Compound	System	Theory	Remark	d_min(Sn-O) at the Sn solute [Å]	net atomic charge of the Sn solute (Bader) [e]	Sn solute Voronoi volume [Å3]
interfacial Sn in the Ir(111)/SiO2(0001) coincidence interface (crystalline SiO2, α-quartz structure, O-terminated)	site of lowest segregation energy, one solute atom per 0.83 nm², near-coincidence match of 13:4 surface cells, in-plane rotation 13.9°, misfit accommodated by straining SiO2 -0.4% and -0.4%	DFT-r2SCAN	an idealized interface, with no sites tried inside the SiO2; the partner has distorted	1.98	1.56	15.5